AbA-BcB-CbC-stacked WS<sub>2</sub>/MoS<sub>2</sub>/WS<sub>2</sub> heterotrilayer (bottom layer first), stacking notation starts at the bottom, capitals mark anions, common in-plane lattice imposed on the layers | rev-vdW-DF2 with spin-orbit coupling (remark: not checked against measurements) | share of the conduction band minimum on layer 2 from the bottom 61 % | share of the conduction band minimum on layer 3 from the bottom 10 %